Simulation summary

[r2SCAN+rVV10] tetragonal ZrO2:In,Ta (P42/nmc, 12.5% In and 12.5% Ta relative to all cations), unstressed, disorder represented by a single Zr24In4Ta4O64 quasirandom cell: Z*(In), mean = 3.64 e, Z*(Zr), mean = 5.43 e, Z*(Ta), mean = 6.18 e, Z*(O), mean = -2.65 e
[r2SCAN+rVV10] tetragonal (P42/nmc) Hf0.5Zr0.5O2 with In on 3.12% of the cation sites and Ta on 3.12% of the cation sites, stress-free, one quasi-random Hf15Zr15InTaO64 cell (remark: the cell is held, and may deform if free): Z*(In), mean = 3.61 e, Z*(Hf), mean = 5.32 e, Z*(Zr), mean = 5.40 e, Z*(Ta), mean = 6.21 e, Z*(O), mean = -2.67 e
[r2SCAN+rVV10] ZrO2 (polar orthorhombic, No. 29) doped with In and Nb on 3.12% and 3.12% of the cation sites respectively, unstressed, disorder represented by a single Zr30InNbO64 quasirandom cell: Z*(In), mean = 3.74 e, Z*(Zr), mean = 5.38 e, Z*(Nb), mean = 6.27 e, Z*(O), mean = -2.68 e